With PBEsol, we obtain for Li$_\text{Nb}$ in trigonal niobium sulfide NbS (P3m1) (site fraction 1/18) a density of states within about 0.4 eV of the Fermi level of 0.540 states/eV per atom.